Computed values

Bi substituting for Ge (site 8 of 12) in SnGe6Si [P3m1] (1 in 36) was studied in DFT-r2SCAN, where its substitutional energy equals 1.40 eV.
Within DFT-PBEsol, Ag4Au [I4/m] is found to have a frequency of the lowest Γ-point optical mode (negative values denote imaginary frequencies) of 92.72 cm^-1.
Within DFT-HSE06, NbAg3Se3Te [R3m] is found to have an a-axis length of 9.077 angstrom, a lattice constant c of 10.60 angstrom, a calculated density of 5.146 g/cc, an average nearest-neighbor distance of 2.547 angstrom and a mean separation ⟨d⟩ between niobium and its 10 closest neighbors of 2.900 angstrom.
Pt4PdFe4 [I4/mmm] was studied in EAM (force field), where its Debye temperature derived from elastic moduli equals 281.6 K.
Within MGGAC, a (110)-oriented surface of Cu2NiIr [P4mm] (t_film = 3.7 Å) is found to have a density of states N(E) averaged over approximately E_F ± 0.2 eV of 0.736 states/eV per atom, a spin polarization ratio near the Fermi energy of -36.34 % and a highest spin magnetic moment among all atomic sites of 1.029 μ_B.
Within SOGGA, Ge-site Al in V2Ta2GeSi [P4mm] (substituted fraction x = 1/4) is found to have a density of states N(E) averaged over approximately E_F ± 0.4 eV of 0.536 states/eV per atom.
FeMn3BC3 [Pm] was studied in DFT-r2SCAN, where its calculated band-gap energy equals 0.00 eV.
Within DFT-PBEsol, the (110) surface of Cd2SeTe [I-42d] (8.9 Å film) is found to have an electron affinity (EA) of 4.12 eV.
Within MACE-MPA-0 (machine-learned potential), a (110)-oriented surface of Ni2P2O7 [C2/m] (t_film = 9.9 Å) (remark: not the ground state) is found to have a surface energy γ of 0.50 J m-2.
Within DFT-PBEsol, Ga-site Ge in GaCu2La2 [P4/mbm] (substituted fraction x = 1/6) is found to have a substitutional energy of -0.36 eV.
Within DFT-r2SCAN, a (100)-oriented surface of NiPdPtCo [I-4m2] (t_film = 7.5 Å) is found to have a magnetization M of 0.98 Bohr magnetons per atom.
Within DFT-r2SCAN, a two-dimensional structure of In3Bi2SbTe9 (remark: doubtful) is found to have an ionisation energy of 5.45 eV.